Simulation summary

## single substitutional Sb impurity in the surface plane of Ta(110)
rev-vdW-DF2 results
height of the antimony atom over the uppermost atoms of the pristine surface: 0.36 angstrom
Δr(Sb) relative to the lattice site: 0.36 angstrom
Sb–Ta nearest-neighbour distance: 3.00 angstrom
AIM atomic charge q_Sb: -0.75 e
maximum atomic displacement d_max in the host: 0.12 angstrom

## nickel–palladium neutral-atom pair in isolation, lowest-energy electronic solution found, vs. two non-interacting atoms
scalar-relativistic PBE0 results
remark: not checked against measurements
energy relative to the separated atoms at R = 1.3 Å: 29.70 eV
energy relative to the separated atoms at R = 1.4 Å: 17.97 eV
energy relative to the separated atoms at R = 1.5 Å: 10.40 eV
energy relative to the separated atoms at R = 1.6 Å: 5.534 eV
energy relative to the separated atoms at R = 1.8 Å: 0.626 eV
energy relative to the separated atoms at R = 2 Å: -1.139 eV

## Si2H6* dissociation to 2 SiH3* on Mo(110) pre-covered with 10.7 Si atoms/nm², periodic surface cell of 1.12 square nanometres
harmonic transition-state theory on optB88-vdW//rev-vdW-DF2 results
remark: the same calculation in rev-vdW-DF2 missed its lab check on clean surfaces' barriers
log10 of the rate constant of the forward reaction in s⁻¹ at 200 °C: 3.5
log10 of the rate constant of the forward reaction in s⁻¹ at 300 °C: 5.0
log10 of the rate constant of the forward reaction in s⁻¹ at 400 °C: 5.9
common logarithm of the rate constant of the back reaction in s⁻¹ per site, at 300 °C and unit coverages: -5.0
log10 of the reaction probability per incident gas molecule at 300 °C: -6.4

## Ru(0001) with 1.0×10¹⁴ Br/cm² on its terrace, etch step *Ru + *Br → RuBr(g) (the Ru is an adatom, and takes Br from the terrace), in-plane supercell area: 1.01 nm2
r2SCAN+rVV10 results
remark: a structure isn't fully relaxed
ZPE(TS) − ZPE(IS): -0.01 eV